At the DFT (r2SCAN) level, YPd4Al3 (space group R-3m) shows a ratio of absorption cross-section to particle volume for a small sphere suspended in water at wavelengths of 400 to 700 nm of 34 μm²/μm³ and a ratio of absorption cross-section to particle volume for a small sphere suspended in water at wavelengths of 700 to 1350 nm of 3.2 μm²/μm³.